First-principles data

At the PBE level, half-Heusler CoZrAs shows a volume per atom of 16.6 A^3/atom. According to SevenNet-0+D3(BJ) (machine-learned potential), AuAlF4 in Cmmm has a volume per atom of 14.3 A^3/atom. According to PBE, NiCuZn2 in Pmmm (-2.4% biaxial strain in the (010) plane) has a volume per atom of 12.4 A^3/atom. According to PBE, In3P2As in Imm2 has a volume per atom of 27.7 A^3/atom.